First-principles data

the reaction Sc(CH3)Cp2* + H* → ScCp2* + CH4* on Al/Sc-terminated Al3Sc(111); RPBE//rev-vdW-DF2 (remark: this method puts whole depositions too far uphill); reaction energy E_rxn, non-interacting separate adsorbates -0.68 eV
cleavage of chlorine from surface-bound Ti(CH3)Cl, with Ti(CH3) and Cl both staying adsorbed, on Al3Ti(110) terminated by aluminum; RPBE//rev-vdW-DF2 (remark: this method puts whole depositions too far uphill); reaction energy E_rxn, non-interacting separate adsorbates 0.80 eV
SiI2CH2CHCH2(ads) → CH2CHCH2(ads) + SiI2(ads) on RhSi(011) with Si termination, MnP structure type, axes b < a < c; r2SCAN+rVV10//rev-vdW-DF2 (remark: not checked against measurements); reaction energy E_rxn, non-interacting separate adsorbates -0.09 eV
Si(110) at 1 ML H coverage (one H on every top-layer Si), reaction Si-H* + PH2(tBu) → Si-PH(tBu)* + H2 (PH2(tBu) = (tert-butyl)phosphine), lateral cell area: 1.25 nm²; rev-vdW-DF2//r2SCAN+rVV10 (remark: not checked against measurements); reaction energy from the separated reactants to the adsorbed products -0.32 eV; energy of the separated products relative to the separated reactants -0.26 eV; ΔE_des (gaseous product) 0.06 eV
surface reaction NH3(ads) + O(ads) → NH2(ads) + OH(ads) on Rh(111) bearing 9.9 preadsorbed O per nm², simulation cell of 1.01 nm² in the surface plane; rev-vdW-DF2 (remark: not checked against measurements; the layer rearranges into a higher form than its reference, and a lower one may exist; the search may have missed a lower arrangement of the layer); reaction energy E_rxn, non-interacting separate adsorbates 0.62 eV
amorphous HfO2 with 6.7 OH per nm², reaction [C4H9O3P]H* + Hf(NEtMe)4 → [C4H9O3P]Hf(NEtMe)3* + HNEtMe (Hf(NEtMe)4 = tetrakis(ethylmethylamido)hafnium) at a full inhibitor layer of butylphosphonic acid (bound by BuPO3H2 + OH* → PC4H10O3* + H2O; 3.3 per nm²), less one molecule per cell,, 1.19 nm² cell; HSE06-D3(BJ)//r2SCAN+rVV10 (remark: not checked against measurements; one patch of a glass that a learned potential made; other bonds change too; the separated products may be too high); energy of the separated products relative to the separated reactants -1.39 eV
β-phase ZrF4(100) with a single added ZrF4 unit, ligand transfer F* + Al(CH3)3 → CH3* + AlF(CH3)2, which hands CH3 to the added Zr atom (originally bonded to 6 F), lateral cell area of 1.54 nm²; HSE06-D3(BJ)//r2SCAN+rVV10 (remark: not checked against measurements; the product has a lower form); net reaction energy including product desorption, relative to the separated reactants 0.84 eV; energy to desorb the gaseous product 2.42 eV
(0001) surface of fluorinated α-Al2O3, 15.3 F atoms/nm², ligand transfer F* + SiCl4 → Cl* + SiFCl3, which hands Cl to a top Al atom (originally bonded to 3 O and 3 F), lateral cell area of 1.37 nm²; HSE06-D3(BJ)//r2SCAN+rVV10 (remark: not checked against measurements; a surface atom is also pulled from its site; the product has a lower form); net reaction energy including product desorption, relative to the separated reactants 2.27 eV; energy to desorb the gaseous product 0.50 eV
reaction ZrCl* + H* → Zr* + HCl* on Si-terminated ZrSi2(021) (axes c < a < b); rev-vdW-DF2 (remark: this method puts whole depositions too far uphill); reaction energy E_rxn, non-interacting separate adsorbates 2.65 eV
the reaction cyclo[CCH(O)CH2CHCHCH]* + O* → cyclo[CCH(O)CHCHCHCH]* + OH* on Ru(10-11); optB88-vdW//rev-vdW-DF2 (remark: not checked against measurements); reaction energy E_rxn, non-interacting separate adsorbates 0.15 eV
bare TiN(100), reaction Ru(dmbd)(CO)3 → RuC9H10O3* (in which its C bonds to the surface's N; Ru(dmbd)(CO)3 = tricarbonyl(2,3-dimethylbutadiene)ruthenium), 1.16 nm² cell; RPBE//r2SCAN+rVV10 (remark: not checked against measurements); reaction energy from the separated reactants to the adsorbed products 0.97 eV
surface reaction RuH2(PF3)2_ads → RuH2(PF3)_ads + PF3_ads on RuAl(100), Al termination; optB88-vdW//rev-vdW-DF2 (remark: this method puts whole depositions too far uphill; an adsorbate has partly split); reaction energy E_rxn, non-interacting separate adsorbates 0.08 eV